Simulation summary

Compound	Space group	Case	Theory	Remark	Computed bandgap [eV]	experimental value
C6H6INO	#4	under an applied pressure of 1.5 GPa	HSE06+D3	doubtful: the cell may not be fully relaxed	4.24	-
As2In3Sb	#71	(001) in-plane biaxial strain of +3%	HISS	-	0.00	-
InAl5As4P2	P3m1	at 4 GPa	DFT-LDA	-	1.36	-
CoPt	#51	under an applied pressure of 20 GPa	GGA-PBEsol	-	0.00	CoPt (phase not stated) at ambient pressure: band gap = 0 eV (metallic, no gap)